Calculated properties

formula & symmetry & case & functional & remark & result & lab value \\
\hline
spinel ZnCr2S4 & Fd-3m & - & r2SCAN & - & energy above the convex hull 0.0 meV atom⁻¹; cohesive energy 3.97 eV atom⁻¹; mass density 3.95 g/cm3 & density 4.04 g/cm³ (kalininite) \\
Fe2TlSe2 (021) surface & Cmcm & outermost layer a half layer of Fe, subsurface Se, from the bulk band edges & HSE06 & - & CBM depth below vacuum 3.31 eV & - \\
ordered MgSn0.5Si0.5P2 & I-4 & O on the P site (O_P) & r2SCAN with HSE06 band edges & - & number of unpaired spins in charge state +1 0.00; number of unpaired spins in charge state 0 1; number of unpaired spins in charge state -1 0.00 & - \\
SbAs3Se6 (001) surface & P21/m & outermost layer Se, subsurface As, from the bulk band edges & r2SCAN+rVV10 & - & VBM depth below vacuum 5.15 eV & - \\
GaCdPS & R3m & F on the S site (F_S) & r2SCAN with HSE06 band edges & further charges may be stable & emission FWHM at 300 K for hole capture in charge state -1 0.36 eV & - \\
MgHg2Te3 & Cmc21 & Te vacancy, site 8b at 0.16 0.33 0.87 & HSE06 & further charges may be stable & trap level Et − Ev (2+/0) 0.67 eV; trap depth Ec − Et (2+/0) 0.46 eV & - \\
HfSiO4 & I41/amd & N–vacancy complex (N_O–V_O) & HSE06 & - & complex binding energy ((N_O-V_O)^••• from N_O^• + V_O^••, positive = bound) 0.01 eV; complex binding energy ((N_O-V_O)^•• from N_O^× + V_O^••, positive = bound) 0.47 eV; complex binding energy ((N_O-V_O)^• from N_O′ + V_O^••, positive = bound) 1.16 eV; complex binding energy ((N_O-V_O)′ from N_O′ + V_O^×, positive = bound) 0.31 eV; complex binding energy ((N_O-V_O)′′′ from N_O′ + V_O′′, positive = bound) -0.46 eV & - \\
BaMn(CO3)2 & R-3 & (01-12) surface, ending in O over C, O, O and BaMn, from the bulk band edges & HSE06 & - & VBM depth below vacuum 7.05 eV & - \\